Within r²SCAN+D3(BJ), hexagonal W2S3Se (#187) (P-6m2 ordering, 15% unlike pairs) is found to have a volumetric mass density of 8.088 g/cm3, a mean nearest-neighbor separation of 2.437 Å, a unit-cell parameter a of 3.199 Å and a unit-cell parameter c of 25.15 Å. Within DFT-PBEsol, tetragonal Ti2PbBaO6 (#123) is found to have a volumetric mass density of 7.242 g/cm3, a mean nearest-neighbor separation of 2.130 Å, a unit-cell parameter a of 3.949 Å, a unit-cell parameter c of 7.886 Å and a Pb-site bond length averaged over the 12 nearest neighbours of 2.780 Å.